DFT results

reconstruction of clean monoclinic HfO$_{2}$(001) in which 2 Br were then put in place of O at 0.9 per nm², recoil ejection of HfBr from the surface, kick along the outward normal to the group HfBr as a whole with ligands that it shared with its neighbours, which has 4 Hf-O and 1 Hf-Br bonds to the surface and whose Hf lies 1.93 Å below the highest atom, 1.06 nm² cell at 0 K | DFT-r2SCAN | mean hafnium-oxygen bond length to the surface before the kick: 2.04 Å | r(Hf–Br) of the bond to the substrate prior to the kick: 3.62 Å | Hf-Br bond distance internal to the group, pre-kick: 2.53 Å | total QTAIM charge of the group prior to recoil: 1.85 e | Bader charge on the kicked Hf atom before the kick: 2.47 e | mean Bader charge on the bonded Br neighbors before the kick: -0.65 e